formula; symmetry; theory; remark; Curie Weiss temperature [K]
HfTi6In5; Immm; DFT (r2SCAN); With all its spins parallel, the crystal lies 16 meV per spin above this order in r2SCAN, which is far more than in the model. So its spins don't follow the model, and none of these values can be relied on; 59